1. InGaZnO4 in P2/m, vacancy-lithium pair (Va_O–Li_Zn), Ga and Zn ordered in rows, charge 0, spin 1/2, on the O site with 3 In and 1 Zn at a mean 2.12 Å, about Cs symmetry, nucleus: In with 5 O at 2.13 to 2.21 Å, 3.38 Å from the atom with the most spin, mean of 2 alike: hybrid DFT (HSE06) (remark: this charge is never the stable one) CQ(¹¹⁵In) 220 MHz, asymmetry parameter η 0.71, spin-up minus spin-down electron count in the atom's Voronoi cell 0.143 electrons, PAW-sphere s spin population of the atom 0.035 electrons, PAW-sphere p spin population of the atom 0.019 electrons, d-orbital spin population in the atom's PAW sphere 0.007 electrons